[ωB97M-V//r2SCAN+rVV10] hydroxylated α-Al2O3(0001), with 15.3 bridging OH per nm², reaction O-H* + SiMe3(OMe) → O-SiMe3* + MeOH (first ligand exchange), 1.37 nm² cell (remark: r2SCAN+rVV10 missed its lab check on barriers): activation barrier from the adsorbed state = 1.69 eV, apparent activation energy (TS relative to the separated reactants) = 0.93 eV, E_a,rev (from an intermediate) = 0.16 eV, ΔE‡_overall, largest rise from any state to a subsequent one, desorption step included = 2.25 eV
[one-shot HSE06 on r2SCAN+rVV10 orbitals and geometries] substrate-free ZrO2 film 5 cation layers thick, cut parallel to the (201) plane of the antipolar Pbca crystal, indexed on a 10.1 × 5.3 × 5.1 Å cell, bare (remark: not checked against measurements; it may have no barrier to the lower form; only metastable): surface energy γ (mean of both faces) = 1.45 J/m², E_rel (reference: bulk monoclinic P21/c) = 733.7 meV per cation